DFT results

Task: estimate the AK13 result for ZrPbO4 in I-4m2.
Answer: electron effective mass m* 0.75 mₑ

Q: What does rev-vdW-DF2 give for monoclinic CaPS2Br in C2/m?
A: The electron effective mass m* is 0.39 mₑ.

Task: estimate the mBJ result for Mg6S3OSe2 in P1.
Answer: electron effective mass m* 0.34 mₑ

Task: estimate the HISS result for tetragonal In2AlNP2 in I-4m2.
Answer: electron effective mass m* 0.17 mₑ

Task: estimate the DFT (LDA) result for trigonal KSbS2 in P-3m1.
Answer: electron effective mass m* 0.21 mₑ

Q: What does DFT (LDA) give for rhombohedral NaBiHf2O6 in R3?
A: The electron effective mass m* is 0.59 mₑ.

Task: estimate the r²SCAN+D3(BJ) result for rhombohedral RbLaO2 in R-3m (at the lattice parameters of KLaO2).
Answer: electron effective mass m* 0.65 mₑ

Task: estimate the DFT (r2SCAN) result for Mg2PH in R-3m.
Answer: electron effective mass m* 0.42 mₑ

Q: What does SCAN give for LiNbO3-type MgTiO3 in R3c (remark: doubtful)?
A: The electron effective mass m* is 1.85 mₑ.

Task: estimate the DFT (r2SCAN) result for Li2PbGeSe2S2 in Fmm2 (remark: doubtful).
Answer: electron effective mass m* 0.41 mₑ

Q: What does hybrid DFT (HSE06) give for rhombohedral NaSrCaInBr6 in R3?
A: The electron effective mass m* is 0.81 mₑ.

Task: estimate the DFT (PBEsol) result for orthorhombic AlNbO4 in Cmmm.
Answer: electron effective mass m* 0.84 mₑ

Task: estimate the DFT (r2SCAN) result for trigonal Hg2Zn6S5Se3 in P3m1.
Answer: electron effective mass m* 0.11 mₑ

Q: What does r²SCAN+SOC give for La3AlS6 in P3m1?
A: The electron effective mass m* is 1.68 mₑ.

Task: estimate the DFT (r2SCAN) result for tetragonal In3P2Sb in P-4m2 (remark: doubtful: the gap is so narrow that the bands may be inverted).
Answer: electron effective mass m* 0.03 mₑ

Task: estimate the SCAN result for KBaAs in F-43m.
Answer: electron effective mass m* 0.25 mₑ